Simulation summary

vacancy-compensated Hf-doped rocksalt AlN (Hf on 6.25% and vacancies on 2.08% of all cation sites), stress-free, one quasi-random Al44Hf3N48 cell | r2SCAN+rVV10 (remark: not checked against measurements) | lattice constant a: 4.082 Å
exchange reaction MoOCl$_{4}$(g) + SiH$_{2}$Cl$_{2}$(g) → MoH(O)Cl$_{3}$(g) + SiHCl$_{3}$(g) | r2SCAN-D4//ωB97X-D3(BJ) (remark: not checked against measurements) | activation enthalpy at 298 K (from separated reactants, singlet path): 70.1 kJ/mol